First-principles data

tetragonal MgF2(100)/trirutile MgTa2O6(100) junction
functional: r2SCAN+rVV10 with HSE06 band edges
valence offset (film less substrate): -2.46 eV
conduction offset (film less substrate): 2.73 eV

PtS2 on Mo0.25W0.75Se2
functional: r2SCAN+rVV10 with HSE06 band edges
electron barrier from the lower sheet into the upper: -0.598 eV

scandium tellurate (#150)
functional: r²SCAN
bulk modulus: 168 GPa

Pm-3m YbIn(110) on C2/m Sr2Ru3O10(10-1)
functional: r2SCAN+rVV10
work of separation: 4.26 J/m²
shortest distance across: 2.12 Å
contact potential: -2.17 eV

BiClTe on BiOI
functional: r2SCAN+rVV10
binding energy: 11.0 meV/Å²
spacing: 3.79 Å
interface dipole: 0.0865 eV

F-43m CuI(100) on Fd-3m Si(100)
functional: r2SCAN+rVV10 with HSE06 band edges
valence offset (film less substrate): -0.180 eV
conduction offset (film less substrate): 1.26 eV

cubic SrO(100) covered by tetragonal WSi2(001)
functional: r2SCAN+rVV10
remark: this method failed a lab check: work of separation
work of separation: 1.09 J/m²

P63/mmc GaS(0001) on Fm-3m SnTe(110), fit 2
functional: r2SCAN+rVV10
work of separation: 0.249 J/m²
shortest distance across: 3.60 Å
interface dipole: -0.0410 eV

interface of In0.125Ga0.875As0.4375P0.5625 with Ge grown on Ge(110)
functional: HSE06 + SOC
hole barrier from the first layer into the second: -0.767 eV
computed first layer's gap: 1.62 eV
computed second layer's gap: 0.716 eV

pyroxene-type BiGaO3(001) covered by rhombohedral Sb(0001)
functional: r2SCAN+rVV10
shortest distance across: 2.69 Å
interface dipole: -0.160 eV

cubic Xe(100)/cubic BaO(100) junction
functional: r2SCAN+rVV10 with HSE06 band edges
valence offset (film less substrate): -3.89 eV
conduction offset (film less substrate): -0.149 eV

rhombohedral Sb2Te3(0001) covered by tetragonal WO3(001)
functional: r2SCAN+rVV10
work of separation: 0.256 J/m²
shortest distance across: 3.02 Å
interface dipole: 1.43 eV

Nb2CS2/1L-α-In2Se3 (tetrahedral In down) contact
functional: r2SCAN+rVV10
unrelaxed work of separation: 0.263 J/m²
spacing: 3.33 Å
work function of the contact: 5.90 eV
change of vacuum level on adding the sheet: 0.743 eV

cubic YbHg(110) covered by bcc Na(110)
functional: r2SCAN+rVV10
work of separation: 0.886 J/m²
shortest distance across: 3.22 Å
contact potential: -0.500 eV

Pnma IrGe(101) on Fd-3m Ge(111)
functional: r2SCAN+rVV10 with HSE06 band edges
remark: this method failed a lab check: a barrier's change between two metals on one substrate
electron barrier: 0.767 eV
hole barrier: -0.0960 eV

trigonal SiO2(01-11) covered by fcc Pt(111)
functional: r2SCAN+rVV10
remark: this method failed a lab check: work of separation
work of separation: 1.13 J/m²

β-Al1.25Ga0.75O3/β-Al1.5In0.25Ga0.25O3 on β-Al0.5Ga1.5O3(001)
functional: a dielectric-dependent hybrid + SOC
electron barrier from the first layer into the second: -0.261 eV
computed first layer's gap: 6.49 eV
computed second layer's gap: 6.31 eV

rhombohedral CaPtF6(11-20) contacted by bcc Ta(100)
functional: r2SCAN+rVV10 with HSE06 band edges
remark: this method failed a lab check: a barrier's change between two metals on one substrate
electron barrier: 0.978 eV
hole barrier: 3.67 eV

tetragonal CuInS2(110) covered by rock-salt NaI(110)
functional: r2SCAN+rVV10
work of separation: 0.399 J/m²
shortest distance across: 2.71 Å
interface dipole: -0.998 eV

γ-Bi2MoO6(100)/hexagonal ZnO(10-10) junction
functional: r2SCAN+rVV10 with HSE06 band edges
valence offset (film less substrate): -0.135 eV
conduction offset (film less substrate): 0.389 eV

Fm-3m YSe(100) on Im-3m W(110)
functional: r2SCAN+rVV10
work of separation: 1.99 J/m²
shortest distance across: 2.79 Å
contact potential: -2.21 eV

R-3m CdCN2(01-12) on F-43m CdS(110)
functional: r2SCAN+rVV10 with HSE06 band edges
valence offset (film less substrate): 0.647 eV
conduction offset (film less substrate): 2.13 eV

Fm-3m NiO(100) on Pnma CaZrO3(010)
functional: r2SCAN+rVV10
work of separation: 1.86 J/m²
shortest distance across: 2.05 Å
interface dipole: -0.0547 eV

tetragonal SnO2(101) covered by trigonal GaPO4(10-10)
functional: r2SCAN+rVV10
work of separation: 0.821 J/m²
shortest distance across: 1.90 Å
interface dipole: 0.248 eV

trigonal CaMg2N2(0001) covered by rhombohedral Sb2Te2Se(0001)
functional: r2SCAN+rVV10
work of separation: 0.474 J/m²
shortest distance across: 3.01 Å
interface dipole: 0.635 eV

TaN(10-11) (P-62m) covered by cubic PtAl(100)
functional: r2SCAN+rVV10
work of separation: 2.49 J/m²
shortest distance across: 1.86 Å
contact potential: 0.496 eV

HfW electrode on a-Al2O3
functional: r²SCAN
remark: a learned potential made the glass; this method failed a lab check: effective work function on HfO₂
effective work function: 3.79 eV

rhombohedral RbErS2(10-14) covered by antifluorite K2Te(110)
functional: r2SCAN+rVV10
work of separation: 0.338 J/m²
shortest distance across: 3.13 Å
interface dipole: -0.0526 eV

zircon-type YVO4(100) contacted by fcc Pb(111)
functional: r2SCAN+rVV10 with HSE06 band edges
remark: this method failed a lab check: a barrier's change between two metals on one substrate
electron barrier: 0.364 eV
hole barrier: 4.09 eV

amorphous Si0.8Ti0.2O2 on 4H-SiC
functional: r2SCAN with hybrid band edges
remark: a learned potential made the glass
hole barrier: 2.98 eV

bilayer with GaS on top of SnSe2
functional: HSE06 with r2SCAN's spin-orbit shift
computed lower sheet's gap: 1.45 eV
computed upper sheet's gap: 3.30 eV

Fm-3m TiN(100) on Pnma Cs2S(100)
functional: r2SCAN+rVV10 with HSE06 band edges
remark: this method failed a lab check: a barrier's change between two metals on one substrate
electron barrier: 2.19 eV
hole barrier: 1.03 eV